When the Al5Cu4Rh(110) surface [P4/m] (18.6 Å film) is calculated with DFT-r2SCAN, the work function φ is 4.24 eV.

We ran PET-OMat-S (machine-learned potential) on RhTa4Zr4 [I4/mmm] and found that its heat of formation is 0.03 eV atom⁻¹.